When ordered AlSCl0.5Br0.5 (Cm, monoclinic) is calculated with TASK (remark: doubtful), the me* is 0.56 m_e. When Ag5CdSr (I-4m2, tetragonal) is calculated with r²SCAN, the phonon contribution to the basal-plane electrical resistivity at room temperature is 10.76 uOhm cm, the phonon-limited resistivity along the c axis at room temperature is 14.22 uOhm cm, the e-ph coupling constant is 0.301 and the electron mean free path (EMFP) at room temperature is 14.60 nm. We ran PET-OMAD-S (machine-learned potential) on tolovkite (IrSSb) and found that its bulk modulus is 149 GPa. We ran PET-OMat-S (machine-learned potential) on L12 Rh3Ta (sheared by +2.25% between the [110] and [001] axes) and found that its strain-induced change in total energy is 4.409 meV per atom and its shear stress is 4.265 GPa. We ran LDA on InLaTe2 (Amm2, orthorhombic) and found that its isotropic shear modulus μ (Hill approximation) is 33.18 GPa, its E_VRH is 83.61 GPa, its ν_VRH is 0.260, its polycrystalline longitudinal sound velocity is 3.763 km s⁻¹, its isotropic aggregate VS is 2.144 km s⁻¹ and its elastic-constant Debye temperature TD is 230.2 K. We ran r²SCAN on NiSiGe (F-43m) (on the lattice of NiAlGe) and found that its magnetization M is 0.00 μB/atom. We ran PET-OMat-S (machine-learned potential) on Ba3Ti2S7 (I4/mmm) (remark: without LO-TO splitting) and found that its highest-frequency Γ mode without LO–TO splitting is 315 1/cm. We ran r²SCAN on In2NP4Sc3 (Cm, monoclinic) (remark: doubtful: the cell and its end members may not have kept one structure) and found that its energy relative to the composition-weighted average of In2Sc3N5 and In2Sc3P5 in their C2/m forms is 88.69 meV per atom. When TiCu3 (Pm-3m) is calculated with HSE06 (remark: doubtful; without LO-TO splitting), the highest-frequency Γ mode without LO–TO splitting is 235 1/cm. We ran PET-MAD-S 1.6+D3(BJ) (machine-learned potential) on Zn2GeSeS3 (Cm) and found that its bulk modulus is 47 GPa. When AuCaSi (Pmma, orthorhombic) is calculated with GGA-PBEsol, the theoretical energy gap is 0.00 eV. We ran PET-OMat-S (machine-learned potential) on C5SiV4W2 (P3m1, trigonal) and found that its bulk modulus is 282 GPa. We ran GGA-PBEsol on MgAl2SeSTe2 (P1) and found that its cell volume per atom is 27.5 A^3/atom. We ran r²SCAN on IrW3 (Pm-3n, cubic) (remark: without LO-TO splitting) and found that its highest-frequency Γ mode without LO–TO splitting is 251 1/cm. We ran r²SCAN on Ca2NiRhZn (Imm2, orthorhombic) (at 3 GPa) and found that its a is 4.078 Å, its unit-cell parameter b is 8.542 Å, its unit-cell edge length c is 5.374 Å, its ρ is 5.449 g/cm^3, its ⟨dNN⟩ is 2.641 Å and its distance from calcium to the closest atom in its first coordination shell is 2.895 Å. When Na2Rb2S3SeZr (P1, triclinic) is calculated with GGA-PBEsol, the cell volume per atom is 34.9 A^3/atom. We ran SOGGA on CNTaV (P31m, trigonal) and found that its density of states within about 0.4 eV of the Fermi energy is 0.448 states/eV per atom. When AgLi2PSSe3 (Cm, monoclinic) is calculated with HSE06 (remark: doubtful: it includes the strain energy of another functional's geometry), the energy relative to the composition-weighted average of Li2AgPS4 and Li2AgPSe4 in their I-42m forms is 1.594 meV per atom. We ran r2SCAN+D3(BJ) on BiAlSe3 (R3m) and found that its me* is 0.31 m_e. When AgCuPtZn (P4mm, tetragonal) is calculated with PET-MAD-S 1.6 (machine-learned potential), the wavenumber of the lowest-lying optical phonon at the Brillouin zone centre (negative if imaginary) is 94.25 1/cm. We ran GGA-PBEsol on AlCoCuTi (F-43m, cubic) (same cell size and shape as TiIrCoAl) (remark: without LO-TO splitting) and found that its highest-frequency Γ mode without LO–TO splitting is 296 1/cm. We ran GGA-PBEsol on NaKTl2Br4 (Cmmm) (remark: doubtful) and found that its mh* (harmonic average over directions) is 0.316 m_e. When Mg2Si3 (Pnnm, orthorhombic) is calculated with TPSS, the theoretical energy gap is 0.00 eV. When NaInS2 (R3m) (on the lattice of NaScS2) is calculated with M06-SX, the theoretical Eg^dir is 3.334 eV.